Formula, Space group, Case, Theory, Remark, Result
LaRuFeSi2, I-4m2, "(100) facet, 8.2 Å film", PBEsol, -, work function Φ 4.07 eV
thortveitite-type In2Si2O7, -, "Rh at the In position, 1 in 8", SG4, doubtful: it includes the strain energy of another functional's geometry, energy of substitution 3.36 eV